Simulation summary

clean C54-TiSi2(001), dicarbonyl(cyclopentadienyl)(ethyl)ruthenium adsorbed, 1.57 nm² cell | r2SCAN+rVV10 (remark: includes a rearrangement of the surface; the adsorbed molecule has a nearly broken bond; the slab has a lower form) | shift in the slab cell's dipole moment caused by adsorption (positive end towards vacuum counted as positive) 0.26 e Å | ΔWF upon adsorption -0.31 eV | zero-point energy correction to the adsorption energy -0.03 eV | adsorption entropy from harmonic vibrational frequencies at 250 °C and 1 bar -276 J/(mol K)
(0001) surface of wurtzite CoO bearing 5.7 bridging OH groups per square nanometre, representing cobalt native oxide, tetraisopropoxohafnium adsorbed, 1.40 nm² cell | r2SCAN+rVV10 (remark: includes a rearrangement of the surface) | shift in the slab cell's dipole moment caused by adsorption (positive end towards vacuum counted as positive) -0.06 e Å | zero-point energy correction to the adsorption energy 0.04 eV | adsorption entropy from harmonic vibrational frequencies at 250 °C and 1 bar -277 J/(mol K)
OH/H2O-terminated GaN(0001), with OH on 3/4 and H2O on 1/4 of the topmost Ga atoms, (dimethylamino)trimethylsilane adsorbed, 1.05 nm² cell | r2SCAN+rVV10 (remark: the polar slab has an unscreened field; the slab has a lower form) | shift in the slab cell's dipole moment caused by adsorption (positive end towards vacuum counted as positive) 0.25 e Å | zero-point energy correction to the adsorption energy 0.04 eV | adsorption entropy from harmonic vibrational frequencies at 250 °C and 1 bar -187 J/(mol K)
hydroxylated hexagonal La2O3(0001), with 10.0 OH per nm², aniline adsorbed, 1.20 nm² cell | r2SCAN+rVV10 (remark: includes a rearrangement of the surface; the slab has a lower form; the surface has many forms, and lower ones may exist) | shift in the slab cell's dipole moment caused by adsorption (positive end towards vacuum counted as positive) 0.01 e Å | zero-point energy correction to the adsorption energy 0.04 eV | adsorption entropy from harmonic vibrational frequencies at 250 °C and 1 bar -185 J/(mol K)
amorphous Si3N4 with surface densities of 4.3 NH2 and 4.3 NH per nm², diethyl sulfide adsorbed, 1.16 nm² cell | r2SCAN+rVV10 (remark: one patch of a glass that a learned potential made; the slab has a lower form) | shift in the slab cell's dipole moment caused by adsorption (positive end towards vacuum counted as positive) 0.09 e Å | zero-point energy correction to the adsorption energy 0.02 eV | adsorption entropy from harmonic vibrational frequencies at 250 °C and 1 bar -155 J/(mol K)
bare (110) face of tungsten, bis(cyclopentadienyl)dihydridomolybdenum adsorbed, 1.13 nm² cell | r2SCAN+rVV10 (remark: the adsorbed molecule has a nearly broken bond) | shift in the slab cell's dipole moment caused by adsorption (positive end towards vacuum counted as positive) 0.88 e Å | ΔWF upon adsorption -1.43 eV | zero-point energy correction to the adsorption energy -0.16 eV | adsorption entropy from harmonic vibrational frequencies at 250 °C and 1 bar -201 J/(mol K)
bare (0001) face of ruthenium, trichloro(propyl)silane adsorbed, 1.01 nm² cell | r2SCAN+rVV10 | shift in the slab cell's dipole moment caused by adsorption (positive end towards vacuum counted as positive) 0.58 e Å | ΔWF upon adsorption -1.06 eV | zero-point energy correction to the adsorption energy -0.03 eV | adsorption entropy from harmonic vibrational frequencies at 250 °C and 1 bar -185 J/(mol K)
amorphous TiO2 with 4.1 OH/nm², H2O adsorbed on a full inhibitor layer of butylphosphonic acid (bound by BuPO3H2 + OH* → PC4H10O3* + H2O; 3.4 per nm²), 1.46 nm² cell | r2SCAN+rVV10 (remark: one patch of a glass that a learned potential made) | shift in the slab cell's dipole moment caused by adsorption (positive end towards vacuum counted as positive) -0.08 e Å | zero-point energy correction to the adsorption energy 0.09 eV | adsorption entropy from harmonic vibrational frequencies at 250 °C and 1 bar -143 J/(mol K)
NH2-covered SiO2(101) in the α-cristobalite phase with an areal density of 4.9 NH2/nm², butanethiol adsorbed, 1.63 nm² cell | r2SCAN+rVV10 (remark: the slab has a lower form; the surface is metastable, as it has a lower form) | shift in the slab cell's dipole moment caused by adsorption (positive end towards vacuum counted as positive) -0.20 e Å | zero-point energy correction to the adsorption energy 0.04 eV | adsorption entropy from harmonic vibrational frequencies at 250 °C and 1 bar -171 J/(mol K)
hydroxylated m-ZrO2(-111) with 4.5 bridging OH/nm², MoOF4 adsorbed, 1.33 nm² cell | r2SCAN+rVV10 (remark: includes a rearrangement of the surface) | shift in the slab cell's dipole moment caused by adsorption (positive end towards vacuum counted as positive) -0.63 e Å | zero-point energy correction to the adsorption energy 0.05 eV | adsorption entropy from harmonic vibrational frequencies at 250 °C and 1 bar -199 J/(mol K)
amorphous WO3 surface bearing 4.1 OH groups per square nanometer, a model of the native oxide on W metal, trichloro(cyclopentadienyl)hafnium adsorbed, 1.46 nm² cell | r2SCAN+rVV10 (remark: one patch of a glass that a learned potential made) | shift in the slab cell's dipole moment caused by adsorption (positive end towards vacuum counted as positive) 0.48 e Å | zero-point energy correction to the adsorption energy 0.02 eV | adsorption entropy from harmonic vibrational frequencies at 250 °C and 1 bar -198 J/(mol K)
H-passivated Si(100)-2×1 with each dimer atom bonded to one H, bis(ethylbenzene)molybdenum adsorbed, 1.18 nm² cell | r2SCAN+rVV10 (remark: an electron probably moves on adsorption; crowded by its periodic images) | shift in the slab cell's dipole moment caused by adsorption (positive end towards vacuum counted as positive) 0.33 e Å | zero-point energy correction to the adsorption energy 0.01 eV | adsorption entropy from harmonic vibrational frequencies at 250 °C and 1 bar -188 J/(mol K)